According to r2SCAN+rVV10, the 119Sn Mössbauer spectrum of K2USnTe4 in P2/m has a tin isomer shift referenced to SnO$_{2}$ or CaSnO$_{3}$ of 3.67 mm/s, a Sn quadrupole splitting of -0.21 mm/s, a principal component of the electric field gradient at the tin site of 2.43 ×10²¹ V/m² and a η$_{Q}$(Sn) of 0.48.
According to r2SCAN+rVV10, the 119Sn Mössbauer spectrum of Tl3BiSn2Te6 in C2/m has a tin isomer shift referenced to SnO$_{2}$ or CaSnO$_{3}$ of 2.87 mm/s, a Sn quadrupole splitting of -0.10 mm/s, a principal component of the electric field gradient at the tin site of 1.17 ×10²¹ V/m² and a η$_{Q}$(Sn) of 0.69.
According to r²SCAN, the 119Sn Mössbauer spectrum of Rh4SnAs3 in Pm has a tin isomer shift referenced to SnO$_{2}$ or CaSnO$_{3}$ of 1.73 mm/s, a Sn quadrupole splitting of 1.05 mm/s, a principal component of the electric field gradient at the tin site of -11.5 ×10²¹ V/m² and a η$_{Q}$(Sn) of 0.79.
According to r²SCAN, the 119Sn Mössbauer spectrum of SrRh2Sn in P63/mmc has a tin isomer shift referenced to SnO$_{2}$ or CaSnO$_{3}$ of 1.62 mm/s, a Sn quadrupole splitting of -1.47 mm/s, a principal component of the electric field gradient at the tin site of 17.7 ×10²¹ V/m² and a η$_{Q}$(Sn) of 0.00.
According to r²SCAN, tin-119 Mössbauer spectra of GaSn$_{2}$ in No. 166 has a tin isomer shift referenced to SnO$_{2}$ or CaSnO$_{3}$ of 2.47 mm/s, a Sn quadrupole splitting of 0.65 mm/s, a principal component of the electric field gradient at the tin site of -7.83 ×10²¹ V/m² and a η$_{Q}$(Sn) of 0.02.
At the r²SCAN level, the 119Sn Mössbauer spectrum of BaAgGa2Sn in Imm2 shows a tin isomer shift referenced to SnO$_{2}$ or CaSnO$_{3}$ of 2.12 mm/s, a Sn quadrupole splitting of 1.02 mm/s, a principal component of the electric field gradient at the tin site of -12.3 ×10²¹ V/m² and a η$_{Q}$(Sn) of 0.03.
According to r²SCAN, the 119Sn Mössbauer spectrum of Mg5Pt6Sn in Cmmm has a tin isomer shift referenced to SnO$_{2}$ or CaSnO$_{3}$ of 1.34 mm/s and a Sn quadrupole splitting of -0.06 mm/s.
According to r²SCAN, the 119Sn Mössbauer spectrum of Mn2SnF6 in C2/m has a tin isomer shift referenced to SnO$_{2}$ or CaSnO$_{3}$ of 4.59 mm/s, a Sn quadrupole splitting of -0.53 mm/s, a principal component of the electric field gradient at the tin site of 6.30 ×10²¹ V/m² and a η$_{Q}$(Sn) of 0.36.
At the r²SCAN level, tin-119 Mössbauer spectra of HfPd$_{6}$Sn in No. 123 shows a tin isomer shift referenced to SnO$_{2}$ or CaSnO$_{3}$ of 1.73 mm/s, a Sn quadrupole splitting of -0.11 mm/s, a principal component of the electric field gradient at the tin site of 1.28 ×10²¹ V/m² and a η$_{Q}$(Sn) of 0.00.
At the r2SCAN+rVV10 level, the 119Sn Mössbauer spectrum of LaSnTe in P4/nmm shows a tin isomer shift referenced to SnO$_{2}$ or CaSnO$_{3}$ of 2.22 mm/s, a Sn quadrupole splitting of 2.03 mm/s, a principal component of the electric field gradient at the tin site of -24.5 ×10²¹ V/m² and a η$_{Q}$(Sn) of 0.00.
At the r²SCAN level, tin-119 Mössbauer spectra of ScCoSn in No. 63 shows a tin isomer shift referenced to SnO$_{2}$ or CaSnO$_{3}$ of 1.63 mm/s, a Sn quadrupole splitting of -0.97 mm/s, a principal component of the electric field gradient at the tin site of 10.3 ×10²¹ V/m² and a η$_{Q}$(Sn) of 0.91.
At the r²SCAN level, the 119Sn Mössbauer spectrum of RhAgSn4 in I4/mcm shows a tin isomer shift referenced to SnO$_{2}$ or CaSnO$_{3}$ of 2.29 mm/s, a Sn quadrupole splitting of -0.61 mm/s, a principal component of the electric field gradient at the tin site of 6.92 ×10²¹ V/m² and a η$_{Q}$(Sn) of 0.61.
At the r²SCAN level, tin-119 Mössbauer spectra of Cu$_{2}$ZnSnS$_{4}$ in No. 111 shows a tin isomer shift referenced to SnO$_{2}$ or CaSnO$_{3}$ of 1.63 mm/s, a Sn quadrupole splitting of -0.12 mm/s, a principal component of the electric field gradient at the tin site of 1.47 ×10²¹ V/m² and a η$_{Q}$(Sn) of 0.00.
According to r²SCAN, tin-119 Mössbauer spectra of CuSnO(AsO$_{4}$) in No. 15 has a tin isomer shift referenced to SnO$_{2}$ or CaSnO$_{3}$ of 0.09 mm/s, a Sn quadrupole splitting of 1.22 mm/s, a principal component of the electric field gradient at the tin site of -14.3 ×10²¹ V/m² and a η$_{Q}$(Sn) of 0.42.
According to r²SCAN, the 119Sn Mössbauer spectrum of YCo3Sn2 in P6/mmm has a tin isomer shift referenced to SnO$_{2}$ or CaSnO$_{3}$ of 1.55 mm/s, a Sn quadrupole splitting of 1.17 mm/s, a principal component of the electric field gradient at the tin site of -14.2 ×10²¹ V/m² and a η$_{Q}$(Sn) of 0.00.
At the r²SCAN level, tin-119 Mössbauer spectra of Ag$_{7}$SnSe$_{6}$ in No. 146 shows a tin isomer shift referenced to SnO$_{2}$ or CaSnO$_{3}$ of 1.84 mm/s, a Sn quadrupole splitting of 0.06 mm/s, a principal component of the electric field gradient at the tin site of -0.66 ×10²¹ V/m² and a η$_{Q}$(Sn) of 0.00.